Relaxed structures from a DFT study of HCOO adsorbed on Rh(211) precovered with 5.6 Cl per nm²

They can include metastable forms and reference structures, such as a clean host or a free molecule. Learned potentials proposed many of the starting structures, and made any amorphous part.

A slab (CCl6HO2Rh72), relaxed in rev-vdW-DF2 with the first 36 atoms held:
82
Lattice="10.4379 0 0 -2.0876 10.227 0 0 0 25" pbc="T T F"
Rh 9.394 0.852 6
Rh 7.307 2.557 6
Rh 5.219 4.261 6
Rh 3.131 5.966 6
Rh 1.044 7.67 6
Rh -1.044 9.375 6
Rh 3.479 0 6.778
Rh 1.392 1.704 6.778
Rh -0.696 3.409 6.778
Rh 7.654 5.114 6.778
Rh 5.567 6.818 6.778
Rh 3.479 8.523 6.778
Rh 5.915 0.852 7.556
Rh 3.827 2.557 7.556
Rh 1.74 4.261 7.556
Rh -0.348 5.966 7.556
Rh 8.002 7.67 7.556
Rh 5.915 9.375 7.556
Rh 0 0 8.334
Rh 8.35 1.704 8.334
Rh 6.263 3.409 8.334
Rh 4.175 5.114 8.334
Rh 2.088 6.818 8.334
Rh 0 8.523 8.334
Rh 2.436 0.852 9.112
Rh 0.348 2.557 9.112
Rh 8.698 4.261 9.112
Rh 6.611 5.966 9.112
Rh 4.523 7.67 9.112
Rh 2.436 9.375 9.112
Rh 6.959 0 9.89
Rh 4.871 1.704 9.89
Rh 2.783 3.409 9.89
Rh 0.696 5.114 9.89
Rh -1.392 6.818 9.89
Rh 6.959 8.523 9.89
Rh 9.389 0.845 10.643
Rh 7.299 2.548 10.64
Rh 5.214 4.253 10.634
Rh -1.054 9.365 10.641
Rh 3.107 5.962 10.661
Rh 1.036 7.649 10.664
Rh 1.383 1.684 11.44
Rh 9.718 3.385 11.444
Rh 7.641 5.106 11.434
Rh 5.554 6.802 11.397
Rh 1.379 10.209 11.397
Rh 3.461 8.508 11.46
Rh 5.92 0.858 12.201
Rh 3.83 2.561 12.188
Rh 1.751 4.25 12.187
Rh -0.345 5.952 12.211
Rh 8.002 7.672 12.207
Rh 5.923 9.38 12.187
Rh 8.351 1.712 12.986
Rh 6.248 3.395 12.982
Rh 4.172 5.1 12.97
Rh -0.022 8.512 12.99
Rh 8.349 10.203 13.005
Rh 2.099 6.848 13.079
Rh 2.393 0.811 13.703
Rh 0.344 2.521 13.713
Rh 6.597 5.941 13.686
Rh 4.515 7.676 13.719
Rh 2.466 9.4 13.717
Rh 8.65 4.241 13.752
Rh 9.042 6.798 14.448
Rh 6.991 0.086 14.469
Rh 4.974 1.746 14.486
Rh 2.796 3.429 14.478
Rh 0.651 5.033 14.481
Rh 7.037 8.572 14.485
Cl 1.926 6.769 15.473
Cl 3.474 0.014 15.724
Cl 5.591 6.787 15.708
O 8.186 3.996 15.792
Cl 0.833 3.11 16.026
Cl 4.543 3.401 16.101
Cl 6.477 10.162 16.179
O 8.749 6.122 16.392
C 8.344 4.94 16.62
H 8.106 4.704 17.674

A slab (CCl6HO2Rh72), relaxed in rev-vdW-DF2 with the first 36 atoms held:
82
Lattice="10.4379 0 0 -2.0876 10.227 0 0 0 25" pbc="T T F"
Rh 9.394 0.852 6
Rh 7.307 2.557 6
Rh 5.219 4.261 6
Rh 3.131 5.966 6
Rh 1.044 7.67 6
Rh -1.044 9.375 6
Rh 3.479 0 6.778
Rh 1.392 1.704 6.778
Rh -0.696 3.409 6.778
Rh 7.654 5.114 6.778
Rh 5.567 6.818 6.778
Rh 3.479 8.523 6.778
Rh 5.915 0.852 7.556
Rh 3.827 2.557 7.556
Rh 1.74 4.261 7.556
Rh -0.348 5.966 7.556
Rh 8.002 7.67 7.556
Rh 5.915 9.375 7.556
Rh 0 0 8.334
Rh 8.35 1.704 8.334
Rh 6.263 3.409 8.334
Rh 4.175 5.114 8.334
Rh 2.088 6.818 8.334
Rh 0 8.523 8.334
Rh 2.436 0.852 9.112
Rh 0.348 2.557 9.112
Rh 8.698 4.261 9.112
Rh 6.611 5.966 9.112
Rh 4.523 7.67 9.112
Rh 2.436 9.375 9.112
Rh 6.959 0 9.89
Rh 4.871 1.704 9.89
Rh 2.783 3.409 9.89
Rh 0.696 5.114 9.89
Rh -1.392 6.818 9.89
Rh 6.959 8.523 9.89
Rh 9.39 0.848 10.628
Rh 3.125 5.96 10.635
Rh 1.037 7.655 10.638
Rh -1.053 9.367 10.632
Rh 7.281 2.552 10.659
Rh 5.22 4.237 10.671
Rh 9.72 3.393 11.398
Rh 5.544 6.792 11.429
Rh 3.466 8.508 11.442
Rh 1.373 10.206 11.398
Rh 1.376 1.687 11.455
Rh 7.634 5.106 11.474
Rh 5.924 0.838 12.191
Rh 3.815 2.564 12.2
Rh 1.739 4.261 12.183
Rh -0.339 5.962 12.2
Rh 7.987 7.685 12.212
Rh 5.924 9.35 12.208
Rh 10.432 0.006 12.976
Rh 8.346 1.695 12.962
Rh 4.169 5.115 12.98
Rh 2.077 6.801 13.001
Rh -0.007 8.516 12.963
Rh 6.275 3.442 13.13
Rh 2.387 0.851 13.711
Rh 0.333 2.505 13.724
Rh 8.712 4.283 13.708
Rh 4.495 7.66 13.747
Rh 2.418 9.318 13.692
Rh 6.597 6.017 13.777
Rh 6.937 0.024 14.417
Rh -1.308 6.829 14.439
Rh 4.81 1.621 14.488
Rh 2.809 3.411 14.451
Rh 0.734 5.2 14.486
Rh 7.078 8.673 14.56
Cl 6.269 3.09 15.503
Cl 3.487 0.015 15.74
Cl 9.685 3.337 15.707
O 6.14 5.959 15.833
O 4.244 7.206 15.752
Cl 2.272 4.763 16.265
C 5.107 6.489 16.337
Cl 8.742 8.091 16.294
Cl 6.016 9.916 16.367
H 4.944 6.312 17.416

A slab (CCl6HO2Rh72), relaxed in rev-vdW-DF2 with the first 36 atoms held:
82
Lattice="10.4379 0 0 -2.0876 10.227 0 0 0 25" pbc="T T F"
Rh 9.394 0.852 6
Rh 7.307 2.557 6
Rh 5.219 4.261 6
Rh 3.131 5.966 6
Rh 1.044 7.67 6
Rh -1.044 9.375 6
Rh 3.479 0 6.778
Rh 1.392 1.704 6.778
Rh -0.696 3.409 6.778
Rh 7.654 5.114 6.778
Rh 5.567 6.818 6.778
Rh 3.479 8.523 6.778
Rh 5.915 0.852 7.556
Rh 3.827 2.557 7.556
Rh 1.74 4.261 7.556
Rh -0.348 5.966 7.556
Rh 8.002 7.67 7.556
Rh 5.915 9.375 7.556
Rh 0 0 8.334
Rh 8.35 1.704 8.334
Rh 6.263 3.409 8.334
Rh 4.175 5.114 8.334
Rh 2.088 6.818 8.334
Rh 0 8.523 8.334
Rh 2.436 0.852 9.112
Rh 0.348 2.557 9.112
Rh 8.698 4.261 9.112
Rh 6.611 5.966 9.112
Rh 4.523 7.67 9.112
Rh 2.436 9.375 9.112
Rh 6.959 0 9.89
Rh 4.871 1.704 9.89
Rh 2.783 3.409 9.89
Rh 0.696 5.114 9.89
Rh -1.392 6.818 9.89
Rh 6.959 8.523 9.89
Rh 9.386 0.837 10.638
Rh 7.297 2.542 10.638
Rh 5.214 4.255 10.641
Rh 3.12 5.957 10.633
Rh 1.018 7.656 10.664
Rh -1.05 9.354 10.668
Rh 1.372 1.686 11.448
Rh 9.735 3.396 11.396
Rh 7.654 5.086 11.421
Rh 5.542 6.814 11.426
Rh 3.466 8.513 11.396
Rh 1.38 10.208 11.447
Rh 5.915 0.865 12.199
Rh 3.84 2.573 12.2
Rh 1.746 4.262 12.195
Rh -0.35 5.964 12.224
Rh 7.996 7.672 12.208
Rh 5.917 9.373 12.212
Rh 10.427 0.006 13.007
Rh 8.34 1.674 12.975
Rh 6.262 3.413 12.993
Rh 4.165 5.113 12.987
Rh 2.077 6.798 12.979
Rh 0.013 8.557 13.062
Rh 2.445 0.901 13.726
Rh 0.307 2.512 13.708
Rh 8.66 4.245 13.696
Rh 6.591 5.945 13.665
Rh 4.53 7.624 13.705
Rh 2.437 9.358 13.709
Rh 7.051 0.025 14.481
Rh 4.893 1.766 14.5
Rh 2.83 3.45 14.495
Rh 0.702 5.172 14.48
Rh 8.945 6.734 14.531
Rh 6.957 8.514 14.452
Cl -0.011 8.395 15.434
Cl 9.718 3.427 15.705
Cl 3.59 8.504 15.721
Cl 2.954 1.526 16.055
Cl 6.637 1.681 16.113
Cl 2.413 5.14 16.114
O 8.261 6.366 16.486
O 6.919 8.201 16.498
C 7.499 7.211 17.039
H 7.312 7.068 18.12

A slab (CCl6HO2Rh72), relaxed in rev-vdW-DF2 with the first 36 atoms held:
82
Lattice="10.4379 0 0 -2.0876 10.227 0 0 0 25" pbc="T T F"
Rh 9.394 0.852 6
Rh 7.307 2.557 6
Rh 5.219 4.261 6
Rh 3.131 5.966 6
Rh 1.044 7.67 6
Rh -1.044 9.375 6
Rh 3.479 0 6.778
Rh 1.392 1.704 6.778
Rh -0.696 3.409 6.778
Rh 7.654 5.114 6.778
Rh 5.567 6.818 6.778
Rh 3.479 8.523 6.778
Rh 5.915 0.852 7.556
Rh 3.827 2.557 7.556
Rh 1.74 4.261 7.556
Rh -0.348 5.966 7.556
Rh 8.002 7.67 7.556
Rh 5.915 9.375 7.556
Rh 0 0 8.334
Rh 8.35 1.704 8.334
Rh 6.263 3.409 8.334
Rh 4.175 5.114 8.334
Rh 2.088 6.818 8.334
Rh 0 8.523 8.334
Rh 2.436 0.852 9.112
Rh 0.348 2.557 9.112
Rh 8.698 4.261 9.112
Rh 6.611 5.966 9.112
Rh 4.523 7.67 9.112
Rh 2.436 9.375 9.112
Rh 6.959 0 9.89
Rh 4.871 1.704 9.89
Rh 2.783 3.409 9.89
Rh 0.696 5.114 9.89
Rh -1.392 6.818 9.89
Rh 6.959 8.523 9.89
Rh 9.388 0.843 10.638
Rh 7.297 2.553 10.637
Rh 5.218 4.252 10.641
Rh 3.122 5.957 10.637
Rh 1.036 7.655 10.647
Rh -1.057 9.367 10.639
Rh 9.722 3.399 11.409
Rh 5.549 6.794 11.424
Rh 1.373 10.209 11.402
Rh 1.371 1.69 11.46
Rh 7.652 5.103 11.455
Rh 3.463 8.509 11.453
Rh 5.918 0.855 12.184
Rh 3.842 2.551 12.2
Rh 1.732 4.264 12.194
Rh 8.003 7.649 12.205
Rh 5.903 9.368 12.204
Rh -0.343 5.966 12.28
Rh 8.35 1.695 12.97
Rh 6.253 3.405 13.006
Rh 4.167 5.104 12.965
Rh 2.099 6.815 12.983
Rh -0.009 8.529 12.965
Rh 8.345 10.224 12.998
Rh 2.4 0.848 13.703
Rh 0.325 2.544 13.731
Rh 8.653 4.24 13.733
Rh 2.428 9.342 13.715
Rh 6.594 5.94 13.757
Rh 4.509 7.67 13.752
Rh 2.841 3.389 14.421
Rh 6.943 8.596 14.427
Rh 7.015 0.001 14.458
Rh 4.905 1.791 14.484
Rh 0.833 5.13 14.546
Rh 9.015 6.905 14.555
Cl 3.4 0.052 15.707
Cl 9.48 3.134 15.674
O 5.949 5.518 15.7
O 4.306 7.098 15.744
Cl 0.53 7.035 15.884
Cl 6.497 1.436 16.217
C 5.017 6.176 16.249
Cl 7.882 7.962 16.432
Cl 2.234 4.236 16.452
H 4.793 5.918 17.3
